Simulation summary

compound  space group  system  method  result
WGe2  I4/mmm  -  PBE  density of states within about 0.4 eV of the Fermi energy 0.279 states/eV per atom
SnSi4C5  P3m1  P dopant on a C site (site 3 of 5), site fraction 1/20  PET-MAD-S 1.6+D3(BJ) (machine-learned potential)  substitution energy E_sub 0.74 eV